When a surface O atom (bonded to 2 Si, and to Hf of the adsorbate; 0.7 Å below the adsorbate-free surface's top heavy atom) beside intact adsorbed Hf(NEtMe)4 on a-SiO$_2$ functionalized with OH at 4.1 groups/nm² (surface concentration Γ = 0.69 nm⁻²) is calculated with r2SCAN+rVV10 (remark: one small patch, and a learned potential made the glass; the surface is metastable, as it has a lower form; at best metastable, as a reacted form is lower), the min. O-Si bond distance is 1.62 Å, the max. O-Si bond distance is 1.84 Å and the O–Hf bond length to the adsorbate is 2.25 Å.